DFT results

compound & space group & system & functional & remark & result \\
\hline
TiZr₂Cu & P4mm, no. 99 & cell parameters taken from TiMo₂Cu & vdW-DF3-opt2 & - & density of states N(E) averaged over approximately E_F ± 0.2 eV 1.060 states/eV per atom; average Fermi velocity 3.138 10⁵ m/s \\
Nb₅Te₄ & I4/m, no. 87 & uniaxial strain ∥ [001]: +1% & MS-B86bl & - & density of states N(E) averaged over approximately E_F ± 0.2 eV 0.604 states/eV per atom \\
Nb₂NiPt & P2/m, no. 10 & - & WC & - & density of states N(E) averaged over approximately E_F ± 0.2 eV 0.977 states/eV per atom \\
rock salt InAs & - & at p = 4 GPa & LDA & - & density of states N(E) averaged over approximately E_F ± 0.2 eV 0.507 states/eV per atom; average Fermi velocity 9.175 10⁵ m/s \\
Sc₃SiS₂ & Immm, no. 71 & under biaxial strain of +1% in the (001) plane & r2SCAN+D3(BJ) & - & density of states N(E) averaged over approximately E_F ± 0.2 eV 0.290 states/eV per atom; energy relative to the unstrained structure 2.338 meV/atom; mean in-plane stress (negative in compression) 1.997 GPa \\
Sc₃CoMn₂ & P4/mmm, no. 123 & - & r²SCAN & - & density of states N(E) averaged over approximately E_F ± 0.2 eV 0.891 states/eV per atom; electron spin polarization in an energy window around E_F -39.45 %; maximum atom-resolved spin moment 3.217 μB \\
Pt5Cu3 & Cmmm & - & LDA & - & density of states N(E) averaged over approximately E_F ± 0.2 eV 0.855 states/eV per atom \\
Ti₄MoIr₃ & I4/mmm, no. 139 & - & vdW-DF-cx & - & density of states N(E) averaged over approximately E_F ± 0.2 eV 0.537 states/eV per atom \\
In₄BiS₃ & I4/mmm, no. 139 & - & r2SCAN+D3(BJ)-ATM+SOC & - & density of states N(E) averaged over approximately E_F ± 0.2 eV 0.355 states/eV per atom \\
AuAg & P21/m & - & PBEsol+SOC & - & density of states N(E) averaged over approximately E_F ± 0.2 eV 0.264 states/eV per atom; average Fermi velocity 11.19 10⁵ m/s \\
CoPt₇Si₂ & I4/mmm, no. 139 & - & GGA-PBEsol & - & density of states N(E) averaged over approximately E_F ± 0.2 eV 0.747 states/eV per atom; electron spin polarization in an energy window around E_F -47.71 %; maximum atom-resolved spin moment 2.092 μB \\
NiAs-type TiTe & P6₃/mmc, no. 194 & - & r²SCAN & - & density of states N(E) averaged over approximately E_F ± 0.2 eV 0.751 states/eV per atom; average Fermi velocity 2.107 10⁵ m/s \\
PbGe₃C₂ & P3m1, no. 156 & under biaxial strain of -1.5% in the (112̄0) plane & r²SCAN & - & density of states N(E) averaged over approximately E_F ± 0.2 eV 0.100 states/eV per atom; energy relative to the unstrained structure 5.487 meV/atom; mean in-plane stress (negative in compression) -3.187 GPa \\
PuPt₃ & Pm3̄m, no. 221 & - & LDA (VWN) & doubtful & density of states N(E) averaged over approximately E_F ± 0.2 eV 3.076 states/eV per atom; electron spin polarization in an energy window around E_F 93.62 %; maximum atom-resolved spin moment 4.284 μB \\
Ti₂ZrSiGe₅ & C2, no. 5 & - & HSE & - & density of states N(E) averaged over approximately E_F ± 0.2 eV 0.350 states/eV per atom \\
Ga2AlN2P & P3m1 & - & rMS-RPBEl & - & density of states N(E) averaged over approximately E_F ± 0.2 eV 0.066 states/eV per atom \\
MnPt2Al & Cmmm & +3% biaxial strain in the (010) plane, other dimensions held & WC & not the ground state & density of states N(E) averaged over approximately E_F ± 0.2 eV 0.397 states/eV per atom; average Fermi velocity 5.261 10⁵ m/s; electron spin polarization in an energy window around E_F 1.45 %; maximum atom-resolved spin moment 3.847 μB \\
FePtPdMn & I4̄m2, no. 119 & - & GGA-PBEsol & not the ground state & density of states N(E) averaged over approximately E_F ± 0.2 eV 0.984 states/eV per atom; average Fermi velocity 2.792 10⁵ m/s; electron spin polarization in an energy window around E_F -44.08 %; maximum atom-resolved spin moment 3.511 μB; MCA energy (positive for easy-axis anisotropy) 1.220 meV/atom; MCA energy density (+ easy axis, − easy plane) 14.24 MJ/m³ \\
monoclinic TaTe₂ & C2/m, no. 12 & at p = 6 GPa & rev-vdW-DF2 & - & density of states N(E) averaged over approximately E_F ± 0.2 eV 0.360 states/eV per atom \\
Fe4Cu3Pt2 & Imm2 & - & HSE & - & density of states N(E) averaged over approximately E_F ± 0.2 eV 0.274 states/eV per atom; electron spin polarization in an energy window around E_F -34.76 %; maximum atom-resolved spin moment 3.445 μB \\
W₅Al₂C₃ & R3̄m, no. 166 & at p = 15 GPa & LDA & - & density of states N(E) averaged over approximately E_F ± 0.2 eV 0.622 states/eV per atom \\
W3VCrN5 & R3m & on the lattice of Nb3VCrN5 & HSE & - & density of states N(E) averaged over approximately E_F ± 0.2 eV 0.403 states/eV per atom \\
AuAgGa₂ & Cmcm, no. 63 & - & r2SCAN+SOC & - & density of states N(E) averaged over approximately E_F ± 0.2 eV 0.293 states/eV per atom \\
GdSn & Pm3̄m, no. 221 & - & PBEsol+SOC & - & density of states N(E) averaged over approximately E_F ± 0.2 eV 1.579 states/eV per atom; maximum atom-resolved spin moment 6.779 μB; max. abs. orbital moment on a single atom 0.094 μB \\